First-principles data

Formula	Symmetry	Case	Functional	Average C–Mo bond length over 3 bonds to the defect C [Å]	P–C bond length at the defect [Å]
2H-MoS2	P63/mmc	P_S–C_S pair, 2H, expt. lattice, q = -1, defect point group C_3v	hybrid DFT (HSE06)	2.008	2.067